Simulation summary

| crystal | case | method | remark | Al 2p3/2 core-level binding energy (CLBE, from the surface's pre-adsorption vacuum level, aligned to one measured peak) [eV] |
|---|---|---|---|---|
| bare (0001) surface of α-Al2O3 | surface Al atom (bonded to 3 O, and to N of the adsorbate; 0.2 Å above the adsorbate-free surface's top heavy atom) beside intact adsorbed N2, adsorbate coverage of 0.73 per nm² | PBEsol ΔSCF on r2SCAN+rVV10 geometries | its calibration, in a metal, may not carry over | 78.86 |